## BiSb3S2Se2Te2 (Pm)
HSE06+D3 results
density: 6.037 g/cm^3
average nearest-neighbor distance ⟨dNN⟩: 2.767 Å
unit-cell parameter a: 7.054 Å
cell length b: 4.069 Å
length of lattice vector c: 10.44 Å
conventional unit-cell parameter β: 105.2 °